Calculated properties

galena (PbS) (Fm-3m), Sc on Pb's site by r²SCAN+rVV10 -> net atomic charge of Sc from Bader analysis, defect charge state +1 1.88 e